Q: What does MACE-MPA-0 (machine-learned potential) give for Y2Au2Te [P-6m2]?
A: The lowest zone-centre optic mode frequency (negative when imaginary) is 37.96 cm⁻¹.

Task: estimate the r2SCAN result for D019 Ni3Sn (-0.8% biaxial strain in the (10-10) plane).
Answer: lowest zone-centre optic mode frequency (negative when imaginary) 101.9 cm⁻¹